[HSE06-D3(BJ)//r2SCAN+rVV10] amorphous HfO₂ surface with an OH density of 6.7 nm⁻², reaction O-H* + InMe3 → O-InMe2* + CH4 (InMe3 = trimethylindium) at a full inhibitor layer of aniline (bound by aniline + OH* → C6H6N* + H2O; 4.2 per nm²), surface cell area 1.19 nm² (remark: not checked against measurements; one patch of a glass that a learned potential made): saddle-point energy relative to the isolated reactants = 0.90 eV, transition-state energy relative to the adsorbed state = 1.59 eV, ΔETS = ETS(with inhibitor) − ETS(without inhibitor), best site on each surface = 1.74 eV, reaction energy from the separated reactants to the adsorbed products = -0.89 eV, net reaction energy with reactants and products at infinite separation = -1.50 eV
[transition-state theory on optB88-vdW//r2SCAN+rVV10] bare TiN(100), WOCl4 adsorbed on a full inhibitor layer of butanethiol (bound by BuSH → C4H9S* + ½ H2; 5.6 per nm²), less one molecule per cell,, 1.78 nm² cell (remark: not checked against measurements; it binds more strongly between the inhibitors; rates may be too high at low temperature; the adsorbed precursor is ionized, so this holds only at about one per cell; the reference layer relaxed to a lower form; with estimated vibrations): Arrhenius activation energy of molecular desorption at 400 °C = 0.90 eV, lg(k_des/s⁻¹), molecular desorption, T = 250 °C = 8.0, lg(k_des/s⁻¹), molecular desorption, T = 400 °C = 10.0, lg(k_des/s⁻¹), molecular desorption, T = 550 °C = 11.2
[r2SCAN+rVV10] methyl-terminated amorphous SiO₂ with residual OH (2.8 Si-CH₃ and 1.4 OH per nm²), a model of SiOCH, reaction O-H* + AlHMe2 → O-AlMe2* + H2 (AlHMe2 = hydridodimethylaluminium) at a full inhibitor layer of (dimethylamino)trimethylsilane (bound by SiMe3(NMe2) + H* → SiC3H9* + C2H7N; 0.7 per nm²), surface cell area 1.45 nm² (remark: not checked against measurements; one patch of a glass that a learned potential made; the slab may have a lower form): saddle-point energy relative to the isolated reactants = 0.28 eV, transition-state energy relative to the adsorbed state = 1.17 eV, ΔETS = ETS(with inhibitor) − ETS(without inhibitor), best site on each surface = 1.03 eV, reaction energy from the separated reactants to the adsorbed products = -1.17 eV, net reaction energy with reactants and products at infinite separation = -1.07 eV
[r2SCAN+rVV10] W(110) (clean surface), reaction MoF6 → MoF5* + F* at a full inhibitor layer of butanal (bound by butanal → C4H7O* + ½ H2; 4.0 per nm²), surface cell area 1.48 nm² (remark: not checked against measurements; from a constrained structure, not a true saddle; the adsorbed precursor is ionized, so this holds only at about one per cell; the top may be a constrained point on the way into the layer): transition-state energy relative to the adsorbed state = 0.22 eV